Ca3V2O8 (C2/m) by MACE-MPA-0 (machine-learned potential) => volume 13.7 Å³ per atom
Y₅SiSe₄ (No. 87) by LDA => density of states within about 0.2 eV of the Fermi level 0.409 states/eV per atom
C7H7N5O2S (P-1), at 1.5 GPa by rVV10 => lowest optical phonon at the zone centre (negative if imaginary) 47.78 cm⁻¹
GaB3N4 (Imm2), at 2 GPa by r²SCAN+D3(BJ) => volume 9.9 Å³ per atom
AgInTe2 (Pca21) by HLE17 => median energy of the optical transitions 2.856 eV
Sc₂STe₂ (No. 166) by GAM (remark: doubtful: it includes the strain energy of another functional's geometry) => formation energy -0.92 eV per atom
ScGaIn₄As₆ (No. 25) by GGA-PBEsol (remark: doubtful: the gap is so narrow that the bands may be inverted) => hole mass (harmonic mean over directions) 0.234 m_e
AgCaTeBr (No. 166) by r²SCAN => hole mass (harmonic mean over directions) 0.559 m_e
Cu₁₄MoV (No. 44) by GGA-PBEsol => magnetic moment 0.12 μB per atom
AlIn₃SbP₂As (No. 46) by CHGNet 0.3.0 (machine-learned potential) => volume 27.4 Å³ per atom
Au₅Mo (No. 189) by optB88-vdW => density of states within about 0.2 eV of the Fermi level 0.465 states/eV per atom, spin polarisation near the Fermi level 3.34 %, largest spin moment on one atom 0.761 μB
L10 GaMn (No. 123), under uniaxial strain of +3% in the [110] direction, other dimensions fixed by PET-OMat-S (machine-learned potential) (remark: not the ground state; doubtful: it relaxed to a cell whose proportions differ from the given one's by over 8%) => energy relative to the unstrained cell 5.398 meV/atom, uniaxial stress, positive in tension 4.156 GPa
Bi₂Zn (No. 164), [1-100]–[0001] shear strain: +3.6% by GGA-PBEsol => mean Fermi velocity 7.660 10⁵ m/s, shear stress 0.802 GPa
H₂InCl₅ (No. 1) by SevenNet-l3i5+D3(BJ) (machine-learned potential) (remark: without LO-TO splitting) => highest zone-center phonon 2665 cm⁻¹
TlNi₃Y₂Ge₄ (No. 115) by GGA-PBEsol => lowest optical phonon at the zone centre (negative if imaginary) 31.40 cm⁻¹
SnSr₂H₈ (No. 12), -2% isotropic strain within the (001) plane by GGA-PBEsol => energy relative to the unstrained cell 2.838 meV/atom, mean in-plane stress, positive in tension -1.333 GPa
Ni₃B (No. 121), at the lattice parameters of Fe₃B by r²SCAN => density of states within about 0.4 eV of the Fermi level 0.899 states/eV per atom
Pb₂CaO₅ (No. 15) by r²SCAN => formation energy -1.51 eV per atom
MnPdCoFe₃ (No. 156), at a pressure of 20 GPa by r²SCAN => density of states within about 0.2 eV of the Fermi level 0.544 states/eV per atom, spin polarisation near the Fermi level -58.69 %, largest spin moment on one atom 3.444 μB
Zn₅CdMgO₇ (No. 160), at a pressure of 5 GPa by r²SCAN => change in volume -3.313 %
Sn₃PdP₄ (No. 38) by HSE (remark: doubtful: it includes the strain energy of another functional's geometry) => energy relative to the I-42m order 63.52 meV/atom
Ga₆Hg₂CdHf₃ (No. 12), at a pressure of 9 GPa by GGA-PBEsol => volume 16.5 Å³ per atom
MgBa₂Se₂F₂ (No. 115) by HSE => computed band gap 3.63 eV
Rh₅Hf (No. 65), +1.5% isotropic strain within the (100) plane by r²SCAN => volume 14.8 Å³ per atom